Computed values

r²SCAN run on MnFe2Ge3 [Cmmm] finished: E_form = -0.04 eV/atom